Q: What does r²SCAN give for LaMg2GaGe (I4mm)?
A: The reflectivity at 450 nm is 52 %, the reflectivity at 550 nm is 51 %, the reflectivity at 633 nm is 53 % and the reflectivity at 650 nm is 53 %.